Sr2CoOsO6 in I4/m, neutral Co-on-Os antisite, 40-atom cell by HSE03 => net spin moment of the cell 23 μB, largest spin moment on one atom 3.139 μB
NpNa4O5 in I4/m, Cl substituting for O (ClO) (6-fold site), 1 out of 20 by r2SCAN meta-GGA => net spin moment of the cell 5 μB, largest spin moment on one atom 1.573 μB
NpOSe in P4/nmm, S substituting for Se (SSe), 1 out of 8 by SOGGA => net spin moment of the cell 24 μB, largest spin moment on one atom 3.185 μB
Zn3Be2SSe4 in I-4m2, P substituting for S (PS), 1 out of 5 by DFT (PBEsol) => net spin moment of the cell 0.952 μB, largest spin moment on one atom 0.220 μB